DFT results

Formula & Symmetry & System & Method & E(ε) − E(0) [meV per atom] & Mean in-plane stress σ_∥ (positive = tensile) [GPa] \\
\hline
rhombohedral Hf2Ti3N5 & #166 & under biaxial strain of -1% in the (0001) plane & PET-MAD-S 1.6 (machine-learned potential) & 2.656 & -4.163 \\